TM predicts that Pt<sub>2</sub>TiLi [P4/mmm] has an electronic DOS in a window of about ±0.2 eV centered on the Fermi energy of 0.529 states/eV per atom and a mean Fermi speed of 4.332 10⁵ m/s.
rev-vdW-DF2 predicts that CI<sub>4</sub> (tetraiodomethane) [I-42m] (-0.8% axial strain in the [110] direction) has a V/N of 35.7 Å³/atom.